Calculated properties

Q: What does LAK on r²SCAN geometries give for a Zn atom (bonded to 4 O; 3.27 Å from the defect) at an O vacancy holding one H (charge +1; as H on metal; the missing O was bonded to 2 Ga and 1 Zn; nearest metals Ga at 1.7 Å, Zn at 2.9 Å, Ga at 3.0 Å, Zn at 3.4 Å and Zn at 3.4 Å) in amorphous Ga-Zn mixed oxide with a molar Ga-to-Zn ratio of 1:2 (remark: such values missed their lab check; a learned potential made the glass)?
A: The electric quadrupole interaction constant C_Q(⁶⁷Zn) is 17.8 MHz.

Task: estimate the HSE06 on r²SCAN geometries result for a Zn atom (bonded to 4 O; 3.42 Å from the defect) at an O vacancy holding two H (charge 0; as two H on metals; the missing O was bonded to 2 In and 1 Ga; nearest metals Ga at 1.8 Å, In at 2.1 Å, Zn at 3.0 Å, In at 3.2 Å and Zn at 3.4 Å) in amorphous multicomponent oxide with In, Ga and Zn cations in a mole ratio of 5:1:6 (remark: such values missed their lab check; a learned potential made the glass; includes a lasting rearrangement of the glass).
Answer: electric quadrupole interaction constant C_Q(⁶⁷Zn) 23.9 MHz

Task: estimate the r2SCAN result for a Zn atom (bonded to 4 O; 3.82 Å from the defect) at interstitial H (charge +1; as a hydroxyl; nearest metals Ga at 2.4 Å, Ga at 2.4 Å, Ga at 2.9 Å, Ga at 3.1 Å and Ga at 3.7 Å) in amorphous Ga-Zn mixed oxide with a molar Ga-to-Zn ratio of 1:1 (remark: such values missed their lab check; a learned potential made the glass).
Answer: electric quadrupole interaction constant C_Q(⁶⁷Zn) -13.3 MHz and ηQ 0.34

Q: What does r2SCAN give for a Zn atom (bonded to 5 O; 3.11 Å from the defect) at interstitial H (charge +1; as a hydroxyl; nearest metals Zn at 2.3 Å, Zn at 2.6 Å, In at 2.6 Å, In at 2.6 Å and Ga at 2.8 Å) in amorphous multicomponent oxide with In, Ga and Zn cations in a mole ratio of 5:1:3 (remark: such values missed their lab check; a learned potential made the glass)?
A: The electric quadrupole interaction constant C_Q(⁶⁷Zn) is 17.5 MHz and the ηQ is 0.20.